Task: estimate the r2SCAN+rVV10 result for the band of the up-and-down vibration of H bonded to three Mo (mixed with the in-plane vibration of H bonded to three Mo; one mode per cell) at the reacting site after the step aniline → NHPh* + H* (aniline dissociates at a bond to H) on bare Mo(110) (1.1 nm² cell) (remark: such values missed their lab check in r2SCAN+rVV10; the product may have lower forms).
Answer: harmonic vibrational frequency 1151 cm-1 and harmonic wavenumber with deuterium substituted for hydrogen 814 cm-1

Q: What does r2SCAN-D4/SMD//B3LYP-D4 give for the solution-phase reaction H$_{2}$O + Si(OH)$_{2}$(OSiH$_{3}$)(CH$_{2}$CH$_{2}$CF$_{3}$) → SiH$_{3}$(OH) + Si(OH)$_{3}$(CH$_{2}$CH$_{2}$CF$_{3}$) (solvent: water) (undissociated molecules at 1 mol/L in pure water, no explicit solvent) (remark: checked against only a few measurements)?
A: The Gibbs free energy of reaction at 25 °C is 6.4 kJ mol⁻¹.

Task: estimate the r2SCAN+rVV10 result for initially bare ZrN(100), after adsorbing 19.1 Cl per nm² (0.84 nm² cell) (remark: a rebuilt layer, which a real surface needn't reach; from a provisional projection; its electronic state is in doubt; the slab may be too thin).
Answer: average per-bond Cl–Zr ICOHP of introduced chlorine (coordinated by 4 Zr, at least one exceeding its height by more than 0.6 Å) -1.73 eV and bond order (ICOBI) averaged over the bonds from added Cl to its Zr neighbours (4 bonded, one or more over 0.6 Å higher than the Cl) 0.24

Task: estimate the ωB97M-V/SMD//B3LYP-D4 result for Si(SiH$_{3}$)$_{3}$-Cl + OH⁻ (Si-Cl cleavage in water, cluster model of halogen-etched Si) (no further explicit waters, etchant at 1 mol/L, direct path with no adduct) (remark: this method missed its lab check; rough, as its top isn't a saddle; with so few waters the barrier may be far off).
Answer: gas-phase electronic term ΔE‡_gas of the Gibbs energy of activation at 25 °C -126.0 kJ mol⁻¹, implicit solvation contribution to the free energy barrier at 25 °C 110.7 kJ mol⁻¹, zero-point component ΔE$_{ZPE}$ of the Gibbs activation energy at 25 °C 6.1 kJ mol⁻¹, ΔH$_{therm}$ contribution to ΔG‡(25 °C) -0.9 kJ mol⁻¹ and entropy term (-TΔS) of the free energy barrier at 25 °C 30.4 kJ mol⁻¹

Task: estimate the HSE06 (relaxed in HSE06) + transition-state theory with r2SCAN prefactors result for interstitial H in loosely packed, low-density amorphous InGaZnO$_{4}$ (5.24 g/cm³) (168-atom sample no. 5) (remark: a learned potential made the glass; the activation energy is too high, to judge by measurements).
Answer: log₁₀(D / cm² s⁻¹) at 100 °C for E$_{F}$ = E$_{CBM}$, including trapping at q = -1 -14.7, log₁₀(D / cm² s⁻¹) at 200 °C for E$_{F}$ = E$_{CBM}$, including trapping at q = -1 -12.0, log₁₀(D / cm² s⁻¹) at 300 °C for E$_{F}$ = E$_{CBM}$, including trapping at q = -1 -10.3 and log₁₀(D / cm² s⁻¹) at 400 °C for E$_{F}$ = E$_{CBM}$, including trapping at q = -1 -9.1

Q: What does r2SCAN+rVV10 on r2SCAN geometries give for an added nickel atom in amorphous SiOₓ at x = 1.75 (charge 0, mean over cells) (remark: not checked against measurements; the glass is a bond-switching model)?
A: The barrier for 10 Å migration out of its deepest site is 2.44 eV.

Q: What does r2SCAN give for an In atom (with a share of the trapped electrons; neighbours O at 2.15, 2.22, 2.25 and 2.49 Å; nearest metal Zn at 2.61 Å; 2.44 Å from the defect) at an O vacancy holding one H (charge -1; as H on metal; the missing O was bonded to 2 In and 2 Zn; nearest metals Zn at 1.8 Å, In at 2.3 Å, In at 2.4 Å, Zn at 2.7 Å and Zn at 3.6 Å) in non-crystalline In-Zn oxide of metal composition In:Zn = 1:5 (remark: such values missed their lab check, which had only other elements; a learned potential made the glass; it may ionize in a larger cell; metals trap two of the electrons, and in HSE06 such forms are almost never as stable as charge +1)?
A: The ¹¹⁵In C_Q is -325 MHz and the asymmetry parameter η of the electric field gradient tensor is 0.63.

Q: What does r2SCAN on r2SCAN+rVV10 geometries give for a surface Ir atom (bonded to 9 Ir, and to N of the adsorbate; 1.2 Å below the adsorbate-free surface's top heavy atom) beside reacted SiH2(NMe2)2 (split into C4H12N2Si (on Ir and O), H (on O) and H (on Ir)) on Ir(111), with a quarter layer of O in fcc hollows (2×2) (coverage 0.98 per nm²) (remark: other products may be lower)?
A: The ground-state Bader charge of Ir is 0.12 e and the Bader charge of Ir with the core hole (hole charge included) is -0.04 e.